First-principles data

crystal & symmetry & method & remark & Pugh's ratio B/G & longitudinal wave speed c_L [km s⁻¹] & transverse acoustic velocity [km s⁻¹] & Debye sound velocity v_D [km s⁻¹] & characteristic Debye temperature Θ [K] & κ_min [W/mK] \\
\hline
U2Ni2Sn & P4/mbm, tetragonal & DFT (r2SCAN) & metallic, and in good metals electrons carry most of the heat & 2.76 & 3.67 & 1.81 & 2.04 & 225 & 0.56 \\
Sc2FeCo2 & Immm, orthorhombic & DFT (r2SCAN) & metallic, and in good metals electrons carry most of the heat & 3.08 & 5.39 & 2.57 & 2.89 & 345 & 0.94 \\
MnIr4Al3 & Pmmm & DFT (r2SCAN) & metallic, and in good metals electrons carry most of the heat & 1.90 & 5.44 & 3.03 & 3.37 & 421 & 1.1 \\
Ba3Al2F12 & Pnnm, orthorhombic & DFT (r2SCAN) & - & 1.94 & 4.79 & 2.65 & 2.95 & 364 & 0.96 \\
RhIrIn4 & P4/mmm, tetragonal & DFT (r2SCAN) & metallic, and in good metals electrons carry most of the heat & 2.34 & 4.30 & 2.25 & 2.51 & 270 & 0.64 \\
As4Se3 & R-3m, rhombohedral & r²SCAN+rVV10 & metallic, and in good metals electrons carry most of the heat & 1.56 & 3.61 & 2.12 & 2.35 & 246 & 0.54 \\
RhPt2Ge3 & R-3c, rhombohedral & DFT (r2SCAN) & metallic, and in good metals electrons carry most of the heat & 3.22 & 4.52 & 2.12 & 2.39 & 278 & 0.75 \\
HfZrNb2Ge2 & I4mm, tetragonal & DFT (r2SCAN) & metallic, and in good metals electrons carry most of the heat & 2.26 & 5.22 & 2.75 & 3.08 & 347 & 0.86 \\
Sc2MgGaC & P4/mmm, tetragonal & DFT (r2SCAN) & metallic, and in good metals electrons carry most of the heat & 1.36 & 7.09 & 4.32 & 4.77 & 549 & 1.3 \\
Y3NiIr2Al3 & P-62m & DFT (r2SCAN) & metallic, and in good metals electrons carry most of the heat & 3.28 & 4.63 & 2.16 & 2.43 & 273 & 0.71 \\
Rb3CaZn2F9 & P-3m1, trigonal & DFT (r2SCAN) & - & 2.03 & 5.19 & 2.83 & 3.15 & 381 & 0.99 \\
La2O2(O2) & C2/m, monoclinic & DFT (r2SCAN) & - & 2.40 & 5.72 & 2.96 & 3.31 & 395 & 1.0 \\
Mg12RhIn3 & P4/mmm, tetragonal & DFT (r2SCAN) & metallic, and in good metals electrons carry most of the heat & 2.40 & 4.59 & 2.38 & 2.66 & 287 & 0.68 \\
Bi6ScNb3O18 & P1, triclinic & DFT (r2SCAN) & - & 1.39 & 4.13 & 2.50 & 2.76 & 341 & 0.87 \\
SrAuP & P63/mmc & DFT (r2SCAN) & - & 1.69 & 4.10 & 2.35 & 2.61 & 273 & 0.60 \\
Pd(SO4)2 & C2/m, monoclinic & r²SCAN+rVV10 & - & 1.88 & 3.29 & 1.84 & 2.04 & 260 & 0.71 \\
Ba2TiS4 & P21/c, monoclinic & r²SCAN+rVV10 & - & 2.49 & 3.94 & 2.02 & 2.26 & 223 & 0.49 \\
Y4AsTeSe2 & P2/m, monoclinic & r²SCAN+rVV10 & metallic, and in good metals electrons carry most of the heat & 1.74 & 4.84 & 2.76 & 3.07 & 312 & 0.67 \\
Sc4Mg5Ni2 & P2/m, monoclinic & DFT (r2SCAN) & metallic, and in good metals electrons carry most of the heat & 2.47 & 5.17 & 2.65 & 2.97 & 320 & 0.76 \\
SrMgPtZn2 & Imm2, orthorhombic & DFT (r2SCAN) & metallic, and in good metals electrons carry most of the heat & 2.51 & 3.61 & 1.84 & 2.06 & 222 & 0.53 \\
ordered NiSe0.5S0.5 & Cmm2, orthorhombic & DFT (r2SCAN) & metallic, and in good metals electrons carry most of the heat & 2.24 & 3.73 & 1.97 & 2.21 & 254 & 0.64 \\
Sr3Mo2O7 & Immm, orthorhombic & r²SCAN+U & metallic, and in good metals electrons carry most of the heat & 1.97 & 6.74 & 3.71 & 4.14 & 514 & 1.4 \\
hexagonal BaCl2 & - & r²SCAN+rVV10 & - & 2.29 & 3.95 & 2.08 & 2.32 & 226 & 0.48 \\
MoMnPt6 & P4/mmm & DFT (r2SCAN) & metallic, and in good metals electrons carry most of the heat & 2.41 & 4.64 & 2.40 & 2.68 & 323 & 0.86 \\
Hf6C2N3 & P-31m & DFT (r2SCAN) & metallic, and in good metals electrons carry most of the heat & 1.55 & 5.65 & 3.33 & 3.69 & 467 & 1.2 \\
Bi2ZnCoO6 & R3, rhombohedral & r²SCAN+U & - & 2.34 & 4.63 & 2.42 & 2.70 & 353 & 1.0 \\
CoFeV4O12 & P1 & r²SCAN+U & - & 2.24 & 5.37 & 2.84 & 3.18 & 397 & 1.1 \\
Sc6MnIn2 & P-62m, hexagonal & DFT (r2SCAN) & metallic, and in good metals electrons carry most of the heat & 1.77 & 5.10 & 2.90 & 3.22 & 338 & 0.75 \\
YSc4In5 & P4/mmm, tetragonal & DFT (r2SCAN) & metallic, and in good metals electrons carry most of the heat & 2.18 & 4.29 & 2.29 & 2.56 & 268 & 0.61 \\
GdYH2I4 & P-6m2, hexagonal & r²SCAN+rVV10 & - & 1.63 & 2.87 & 1.67 & 1.85 & 184 & 0.39 \\
SrNiPN & P4/nmm, tetragonal & DFT (r2SCAN) & metallic, and in good metals electrons carry most of the heat & 1.78 & 6.23 & 3.54 & 3.93 & 476 & 1.2 \\
MgHgZn2S4 & I-42m, tetragonal & DFT (r2SCAN) & - & 2.74 & 4.68 & 2.32 & 2.60 & 277 & 0.66 \\